{"compound": "baddeleyite (zirconia)", "system": "Ca–F complex (Ca(Zr)–F(O)), charge 0, spin 1/2, on the O site with 3 Zr at a mean 2.09 Å, about C1 symmetry, nucleus: F with 2 Zr at 2.11 to 2.25 Å and 1 Ca at 2.23 Å, part of the defect, 2.95 Å from the atom with the most spin", "method": "HSE06", "remark": "this charge is never the stable one; in a test radical the isotropic part was over 25% off the all-electron value", "¹⁹F isotropic hyperfine interaction A_iso [MHz]": -0.23, "anisotropic ¹⁹F hyperfine constant b (A∥ = a + 2b) [MHz]": 2.92}
{"compound": "orthorhombic HfO2 (hafnium oxide)", "space_group": "Pca21", "system": "F–Sr complex (F(O)–Sr(Hf)), charge 0, spin 1/2, on the O site with 3 Hf at a mean 2.10 Å, about C1 symmetry, nucleus: F with 2 Hf at 2.09 to 2.18 Å and 1 Sr at 2.44 Å, part of the defect, 3.4 Å from the atom with the most spin", "method": "DD-PBE0 on HSE06 geometries", "remark": "this charge is never the stable one; the electron may be partly the host's own", "¹⁹F isotropic hyperfine interaction A_iso [MHz]": -0.31, "anisotropic ¹⁹F hyperfine constant b (A∥ = a + 2b) [MHz]": 1.27, "net spin within the atom's Voronoi cell [electrons]": 0.000}
{"compound": "corundum (alumina)", "system": "Cl–F complex (Cl(O)–F(O)), charge +1, spin 1/2, about C1 symmetry, nucleus: F with 2 Al at 1.77 to 1.81 Å, part of the defect, 2.51 Å from the atom with the most spin", "method": "r2SCAN on HSE06 geometries", "remark": "this charge is never the stable one; in a test radical the isotropic part was over 25% off the all-electron value", "¹⁹F isotropic hyperfine interaction A_iso [MHz]": 1518, "anisotropic ¹⁹F hyperfine constant b (A∥ = a + 2b) [MHz]": 112}